titanium diboride (TiB₂) (space group P6/mmm), O diffusing interstitially / RPBE on rescaled r2SCAN geometries (remark: not checked against measurements) / migration barrier for diffusion in three dimensions (without zero-point energy): 1.00 eV / migration barrier for diffusion in three dimensions (with zero-point energy from r2SCAN): 0.97 eV
cobalt monosilicide (CoSi) (space group P2₁3), F diffusing interstitially / RPBE on rescaled r2SCAN geometries (remark: not checked against measurements) / migration barrier for diffusion in three dimensions (without zero-point energy): 0.51 eV / migration barrier for diffusion in three dimensions (with zero-point energy from r2SCAN): 0.49 eV
rhodium monosilicide (RhSi) (space group Pnma), H diffusing interstitially / r²SCAN (remark: not checked against measurements) / migration barrier for diffusion in three dimensions (without zero-point energy): 0.46 eV / migration barrier for diffusion in three dimensions (with zero-point energy): 0.47 eV
Rh (space group Fm-3m), C migration by the interstitial mechanism / r²SCAN (remark: this method missed its lab check on diffusivities) / migration barrier for diffusion in three dimensions (without zero-point energy): 1.63 eV / migration barrier for diffusion in three dimensions (with zero-point energy): 1.62 eV
AlSc (space group Pm-3m), O diffusing interstitially / PBEsol on rescaled r2SCAN geometries (remark: not checked against measurements) / migration barrier for diffusion in three dimensions (without zero-point energy): 2.17 eV / migration barrier for diffusion in three dimensions (with zero-point energy from r2SCAN): 2.16 eV
platinum dialuminide (PtAl₂) (space group Fm-3m), Cl diffusing interstitially / PBEsol on rescaled r2SCAN geometries (remark: not checked against measurements; a lower, broken-up form of the interstitial isn't counted; an unconverged hop may be higher; the barrier differs much at the rougher settings that chose the path) / migration barrier for diffusion in three dimensions (without zero-point energy): 0.39 eV / migration barrier for diffusion in three dimensions (with zero-point energy from r2SCAN): 0.39 eV
Nb (space group Im-3m), O migration by the interstitial mechanism / r²SCAN (remark: this method missed its lab check on diffusivities) / migration barrier for diffusion in three dimensions (without zero-point energy): 1.13 eV / migration barrier for diffusion in three dimensions (with zero-point energy): 1.11 eV
titanium trialuminide (TiAl₃) (space group I4/mmm), B diffusing interstitially / PBEsol on rescaled r2SCAN geometries (remark: not checked against measurements) / migration barrier for diffusion in three dimensions (without zero-point energy): 1.91 eV / migration barrier for diffusion in three dimensions (with zero-point energy from r2SCAN): 1.86 eV